DFT results

## Au₇Ag₆ in R3̄m
PBEsol results
volume: 18.0 Å³ per atom

## WMoSTe3 in Pm
r2SCAN+D3(BJ) results
volume: 23.9 Å³ per atom

## Sr₄IrPd in C2/c
PET-MAD-S 1.6 (machine-learned potential) results
volume: 32.4 Å³ per atom

## Zr₃TiNi₄Ge₄ in P4̄3m
MACE-MPA-0+D3(BJ) (machine-learned potential) results
volume: 16.1 Å³ per atom

## Sr3Li2AuSn3 in R32
r2SCAN results
volume: 27.7 Å³ per atom

## CrCo₃Rh₅ in Imm2
r2SCAN results
volume: 13.0 Å³ per atom

## ordered In₀.₅Ga₀.₅Se in Pmma
PET-MAD-S 1.6+D3(BJ) (machine-learned potential) results
volume: 27.1 Å³ per atom

## Ti₂V₆C₄As₃P in Cm
r2SCAN results
volume: 11.9 Å³ per atom